Calculated properties

When δ′-NNb is calculated with DFT-PBEsol, the density of states within about 0.2 eV of the Fermi level is 0.201 states/eV per atom.
When TaCoNiSi2 (I-4m2) is calculated with DFT-PBE, the density of states within about 0.2 eV of the Fermi level is 0.634 states/eV per atom.
We ran DFT-PBEsol on AsCoNiP (Pmm2) (at 16 GPa) and found that its density of states within about 0.2 eV of the Fermi level is 0.535 states/eV per atom.
We ran DFT (LDA) on Fe2Ni2Pt (R-3m) and found that its density of states within about 0.2 eV of the Fermi level is 0.844 states/eV per atom, its spin polarisation near the Fermi level is -54.26 % and its largest spin moment on one atom is 2.650 μB.